{"compound": "hexagonal aluminum nitride", "space_group": "#186", "system": "Al PKA, wurtzite phase, PKA bonded to 4 N, 192 atoms, T = 0 K, launched ~3° off [0001] and 3° off the vector to a bonded neighbor, aimed to miss the N atom 1.9 Å ahead by 0.1 Å", "method": "r2SCAN molecular dynamics", "remark": "not checked against measurements; from the kinematics of one head-on collision with a free atom", "lowest Xe ion impact energy that can deliver the threshold recoil for any residual damage [eV]": 180, "electron beam energy threshold for any lasting displacement damage [keV]": 731}